bilayer of α-In2Se3-type In2S3 (fourfold side down) in AbBcA AbBcA stacking, stacking listed bottom to top, anions in uppercase by LDA (remark: not checked against measurements; rough, as the gap is nearly or fully closed; a layer's own planes slip at some shifts, so it may keep its form only by symmetry) => energy relative to AbBcA BcCaB stacking 82.56 meV per unit cell, interlayer separation measured between the facing planes of atoms 3.640 Å, Δφ (electrostatic potential in vacuum, above minus below) -2658.2 mV